First-principles data

We ran mBEEF on IrCoSi2 (No. 31) (remark: doubtful: it includes the strain energy of another functional's geometry) and found that its formation energy is -0.53 eV per atom.
We ran DFT (PBEsol) on Ag2HgI4 (No. 121) and found that its formation energy is -0.42 eV per atom.
When Nb5In (No. 189) is calculated with PET-OMat-S (machine-learned potential), the formation energy is 0.22 eV per atom.
When Ta2WSnSe8 (No. 156) is calculated with r2SCAN+rVV10, the formation energy is -0.60 eV per atom.
We ran DFT (PBEsol) on Ge3S2Se (No. 123) and found that its formation energy is -0.26 eV per atom.
When Pb6Bi3IBr2 (No. 12) is calculated with DFT (r2SCAN), the formation energy is -0.40 eV per atom.
When ordered Sn0.25Ge0.125Si0.625 (No. 35) is calculated with DFT (r2SCAN), the formation energy is 0.11 eV per atom.
We ran r2SCAN+D3(BJ) on ZrSnTe4 (No. 10) and found that its formation energy is -0.56 eV per atom.
When InGa3Sb4 (R3m) is calculated with DFT (LDA), the formation energy is -0.12 eV per atom.
We ran DFT (LDA) on Na2S (No. 136) and found that its formation energy is -1.05 eV per atom. Experiment gives Na2S (cubic, Fm-3m) a formation enthalpy of -372 kJ/mol (298 K).
When Ta2MoSe4Te2 (No. 156) is calculated with MS1 (remark: doubtful: it includes the strain energy of another functional's geometry), the formation energy is -0.58 eV per atom.
We ran hybrid DFT (HSE06) on Hf3AgCu2 (No. 123) and found that its formation energy is 0.04 eV per atom.
We ran DFT (r2SCAN) on Hg2Zn2Se3Te (No. 8) and found that its formation energy is -0.48 eV per atom.
When LaAg2Al2 (No. 139) is calculated with r2SCAN+SOC, the formation energy is -0.38 eV per atom.
When BaCa2S3 (No. 71) is calculated with DFT (PBEsol), the formation energy is -2.14 eV per atom.
When Bi3AsSe6 (No. 160) is calculated with r2SCAN-L (remark: doubtful: it includes the strain energy of another functional's geometry), the formation energy is -0.32 eV per atom.